fluorite CaF<sub>2</sub>, neutral F<sub>i</sub> defect, 24-atom cell by GGA-PBEsol -> net spin magnetic moment per cell 1 μ_B, largest local magnetic moment (spin contribution) 0.416 μ_B
Na<sub>2</sub>LiS<sub>3</sub> [Amm2] by PBE+D3(BJ) (remark: doubtful: it includes the strain energy of another functional's geometry) -> enthalpy of formation -0.95 eV per atom
InVP2I2 [P-6m2], Te_I, sublattice concentration 1/8 by PBE+D3(BJ) -> electronic density of states near the Fermi level (within about 0.4 eV) 0.556 states/eV per atom
CuAu-ordered AlInAs2 [P-4m2] by PET-OMAD-S (machine-learned potential) -> Voigt–Reuss–Hill shear modulus 28.76 GPa, VRH-averaged elastic modulus E 74.43 GPa, formation energy referenced to the F-43m phases of InAs and AlAs 11.34 meV atom⁻¹, Voigt-Reuss-Hill Poisson ratio ν<sub>VRH</sub> 0.294, speed of sound (longitudinal, polycrystalline) 4.549 km/s, polycrystalline transverse sound velocity 2.457 km/s
Sn2Ge6S3Se5 [Pm], sheet, 2 layers by LDA (remark: doubtful: the reference from which the result counts may be unsound) -> VBM depth below vacuum 4.67 eV
Ag2CuAl [Cm], (010) surface, 5.9 Å film by r²SCAN -> average nearest-neighbor distance 2.523 Å, film thickness measured between the outermost atomic centers 4.282 Å, shortest nearest-neighbor distance 2.405 Å
RbAlGeO4 [P63] by GGA-PBE -> computed electronic band gap 3.74 eV
SnHfO<sub>3</sub> [R-3], atomically thin sheet, 1 layer by HSE06@PBE -> computed electronic band gap 4.67 eV
TiCoSi [P-62m], Ge<sub>Si</sub> defect (next to 3 Co and 6 Ti), 11.1% Ge by GGA-PBE -> cell parameter a 6.045 Å, unit-cell edge length c 3.711 Å, ⟨d⟩ from the doped site to its 9 NNs 2.535 Å, per-atom volume change ΔV/V<sub>0</sub> 0.639 %
B20 PtAl [P2<sub>1</sub>3], neutral Al<sub>Pt</sub> defect, 32-atom cell, Al-rich by optB88-vdW (remark: doubtful: it includes the strain energy of another functional's geometry) -> E<sub>f</sub> -0.05 eV
(010) ordered Sn<sub>0.5</sub>Si<sub>0.5</sub>O<sub>2</sub> surface [Cmmm], 12.9 Å film by LDA -> VBM depth below vacuum 7.59 eV
(10-10) 2H-SiC surface [P6<sub>3</sub>mc], 13.4 Å film, hydrogen-capped by GGA-PBE -> surface energy referenced to the bulk and molecular H<sub>2</sub> -0.046 J m⁻²